Calculated properties

Formula; Symmetry; Case; Method; Remark; Result
WIr3O8; R-3; -; optB88-vdW; -; electronic DOS in a window of about ±0.4 eV centered on the Fermi energy 0.317 states/eV per atom
Mo2WS3Se3; Cm; freestanding sheet, 1 layer; PBE+D3(BJ); -; electron band mass 0.53 m0
TiSi2C3; P3m1; Ta on the Ti site (site 1 of 2), 1 in 8; DFT (PBE); -; "calculated largest spacing between adjacent energy levels near the Fermi level 1.080 eV; calculated E_LUMO − E_HOMO 0.000 eV"
MgLi11; P-6m2; Cd on the Li site (site 4 of 6), 1 in 44; DFT (PBE); -; electronic DOS in a window of about ±0.4 eV centered on the Fermi energy 0.439 states/eV per atom
SnHfO4; Cmmm; -; DFT (PBE); -; calculated minimum direct energy gap 2.143 eV
CuNi (11-20) surface; P-6m2; 3.7 Å film; DFT (LDA); -; electronic DOS in a window of about ±0.2 eV centered on the Fermi energy 1.595 states/eV per atom
Y2ScGaN4; R3m; (11-20) surface, 8.2 Å film; r2SCAN+rVV10; -; IP 3.25 eV
titanium(II) hydride (TiH2); -; slab cut parallel to the (101) plane, about 8 Å thick, with Cl for the outermost H; DFT (PBEsol); -; electronic DOS in a window of about ±0.2 eV centered on the Fermi energy 0.409 states/eV per atom
NiFe; P-6m2; (11-20) surface, 4.9 Å film; DFT (PBEsol); doubtful; "electronic DOS in a window of about ±0.2 eV centered on the Fermi energy 0.995 states/eV per atom; spin polarisation of the electronic states near the Fermi level -67.49 %"
tetragonal lead(II) titanate; P4mm; neutral O monovacancy (2-fold site), under +0.5% of biaxial strain in the (001) plane, 30-atom cell; DFT (PBEsol); -; "calculated largest spacing between adjacent energy levels near the Fermi level 0.791 eV; calculated E_LUMO − E_HOMO 0.589 eV"
ordered Ge0.625Si0.375; P3m1; neutral Ge monovacancy (site 5 of 5), 32-atom cell; DFT (PBE); -; "total spin magnetic moment of the cell 0.088 Bohr magnetons; largest on-site spin moment 0.009 Bohr magnetons"
Al2Ga (001) surface; C2/m; 18.8 Å film; revPBE+D3(BJ); -; WF 4.21 eV